Calculated properties

compound, case, theory, remark, quadrupole coupling C_Q of ⁷¹Ga [MHz]
amorphous InGaZnO4 (cooled at 3 K/ps), "Ga atom (bonded to 5 O; to 4 O without the defect; 3.96 Å from the defect) at an O vacancy (charge +2; the missing O was bonded to 3 In; nearest metals In at 2.2 Å, In at 2.3 Å, In at 2.4 Å, Zn at 2.8 Å and Ga at 3.4 Å)", HSE06 on r2SCAN geometries, such values missed their lab check; a learned potential made the glass; includes a lasting rearrangement of the glass, -10.4